Computed values

With LAK on r2SCAN geometries, we obtain for an O vacancy (charge +1; the missing O was bonded to 3 In and 1 Ga; nearest metals Ga at 1.8 Å, In at 2.3 Å, In at 2.6 Å, In at 2.7 Å and Ga at 3.6 Å) in In-Ga-O in the amorphous phase (In:Ga at. ratio 1:1) (remark: not checked against measurements; a learned potential made the glass; this form is never the stable one in HSE06) a standard deviation σ of the entire In, Ga and H hyperfine pattern in ESR of 99.4 mT, a root-mean-square width of the entire electron spin resonance spectrum arising from indium, gallium and hydrogen hyperfine interactions (neglecting the nucleus that broadens it most) of 17.3 mT and a spin-density participation ratio normalised to a cell of about 180 atoms of 0.033.